Calculated properties

amorphous HfO2 with 6.7 OH per nm², reaction O-H* + HfCp(OMe)3 → O-Hf(C5H5)(OMe)2* + MeOH (HfCp(OMe)3 = (cyclopentadienyl)trimethoxohafnium) at a full inhibitor layer of aniline (bound by aniline + OH* → C6H6N* + H2O; 4.2 per nm²), less one molecule per cell,, 1.19 nm² cell; r2SCAN+rVV10 (remark: one patch of a glass that a learned potential made); reacting H-O distance at the transition state (shorter of two) 1.13 Å; longer active H-O distance in the transition state 1.32 Å; reacting Hf-O distance at the transition state (shorter of two) 2.15 Å; longer active Hf-O distance in the transition state 2.30 Å
(110) face of molybdenum with a half monolayer of atomic oxygen adsorbed in threefold hollow positions (2×1 periodicity), HfCl4 adsorbed on a full inhibitor layer of butanethiol (bound by BuSH → C4H9S* + ½ H2; 5.0 per nm²), less one molecule per cell,, 1.82 nm² cell; transition-state theory on r2SCAN+rVV10 (remark: not checked against measurements; the reference layer relaxed to a lower form; with estimated vibrations); log10 of the rate coefficient for molecular desorption in s⁻¹ at 150 °C 12.5
clean (0001) facet of Ru, reaction CCTBA → Co2(CO)5(C6H10)* + CO* (CCTBA = dicobalt hexacarbonyl tert-butylacetylene) at a full inhibitor layer of aniline (bound by aniline → C6H6N* + ½ H2; 1.9 per nm²), 1.57 nm² cell, gas at 10 Pa; transition-state theory on r2SCAN+rVV10 (remark: not checked against measurements; from a constrained structure, not a true saddle; other bonds change too; the top may be a constrained point on the way into the layer; with estimated vibrations); common logarithm of the net per-site reaction rate in s⁻¹ at 150 °C, competition from other reactions ignored 4.1; common logarithm of the net per-site reaction rate in s⁻¹ at 250 °C, competition from other reactions ignored 4.1; common logarithm of the net per-site reaction rate in s⁻¹ at 350 °C, competition from other reactions ignored 4.0
TiN(111) ending in a complete oxygen layer at the would-be nitrogen sites, with every third O atom bonded to H, reaction CoCp(CO)2 → Co(C5H5)(CO)* + CO (CoCp(CO)2 = dicarbonyl(cyclopentadienyl)cobalt), 0.93 nm² cell, gas at 10 Pa; transition-state theory on optB88-vdW//r2SCAN+rVV10 (remark: r2SCAN+rVV10 missed its lab check on sticking probabilities; a lower path may exist; a structure isn't fully relaxed; with estimated vibrations); common logarithm of the net per-site reaction rate in s⁻¹ at 150 °C, competition from other reactions ignored -10.9; common logarithm of the net per-site reaction rate in s⁻¹ at 250 °C, competition from other reactions ignored -9.0; common logarithm of the net per-site reaction rate in s⁻¹ at 350 °C, competition from other reactions ignored -7.6; common logarithm of the net per-site reaction rate in s⁻¹ at 450 °C, competition from other reactions ignored -6.6